| formula | symmetry | method | result |
|---|---|---|---|
| NaPb2LaBr8 | P2/m | r2SCAN+rVV10 | me* along b 1.2 m_0; effective electron mass at 3° to the c direction 3.4 m_0; electron effective mass at 3° from the normal to the bc plane 12 m_0 |
| TlPb2IrO8 | Cmmm, no. 65 | HSE06 | calculated Eg (direct) 0.80 eV |
| K2ZnP4O12 | Cc, no. 9 | r2SCAN shifted to the HSE06 gap | RI at 589 nm (vibration direction 3° from a) 1.57; n(589 nm) nearly ⊥ ab 1.58; index of refraction along b at a wavelength of 589 nm 1.58 |
| Cs2KSb | P63/mmc, no. 194 | r2SCAN+rVV10 | closest K–Sb contact distance 3.57 angstrom; nearest-neighbour Cs–Cs distance 3.93 angstrom |
| MgV(CO3)2 | R-3, no. 148 | r2SCAN+U | distance to the convex hull 15 meV atom⁻¹; ρ 3.40 g cm⁻³ |
| YNi2Al2 | I4/mmm, no. 139 | r2SCAN | formation energy from the elements -0.6 eV/atom |
| Pd6Bi | R-3m, no. 166 | r2SCAN | unscreened plasma frequency 4.51 eV; Fermi velocity vF (rms) 4.99 ×10⁵ m/s; ρλ 13.3 ×10⁻¹⁶ Ω m²; minimum plasma frequency 2.83 eV; largest principal plasma frequency 5.14 eV; resistivity–mean free path product along the best axis 10.5 ×10⁻¹⁶ Ω m² |
| Ag2SiTe3 | Cc | r2SCAN+rVV10 | effective electron mass at 4° to the c direction 0.10 m_0; electron effective mass at 4° from the normal to the bc plane 0.16 m_0; me* along b 0.17 m_0 |
| CaGe2P2 | P42mc, no. 105 | r2SCAN+SOC | spin-orbit-induced spin splitting in the valence band 0.00 meV; conduction band spin-splitting energy 0.00 meV |
| PdPt | Pmmn, no. 59 | r2SCAN | unscreened plasma frequency 6.51 eV; Fermi velocity vF (rms) 4.20 ×10⁵ m/s; ρλ 6.11 ×10⁻¹⁶ Ω m²; minimum plasma frequency 6.31 eV; largest principal plasma frequency 6.71 eV; resistivity–mean free path product along the best axis 5.70 ×10⁻¹⁶ Ω m² |
| K3Tl3NiBr8 | R-3m | r2SCAN+U+rVV10 | electron effective mass m* 7.50 m_0 |
| Y4RhAl12 | Im-3m, no. 229 | r2SCAN | C11 179 GPa; C12 45.8 GPa; C44 72.5 GPa |